{"compound": "monoclinic C₅H₈NO₃PS", "space_group": "P2₁/c, monoclinic", "system": "at p = 1.5 GPa", "method": "r2SCAN+D3(BJ)", "lowest optical-branch frequency at the BZ center (negative for an imaginary mode) [1/cm]": 60.68}
{"compound": "orthorhombic PdCuNi₅Ir", "space_group": "Immm, orthorhombic", "method": "MACE-MPA-0 (machine-learned potential)", "lowest optical-branch frequency at the BZ center (negative for an imaginary mode) [1/cm]": 79.49}
{"compound": "HfNi3", "space_group": "Pmmn", "method": "hybrid DFT (HSE06)", "lowest optical-branch frequency at the BZ center (negative for an imaginary mode) [1/cm]": 105.3}
{"compound": "triclinic C₅₀H₆₀N₄S₂", "space_group": "P-1, triclinic", "system": "at p = 4 GPa", "method": "rVV10", "remark": "doubtful: the cell isn't fully relaxed", "lowest optical-branch frequency at the BZ center (negative for an imaginary mode) [1/cm]": 45.11}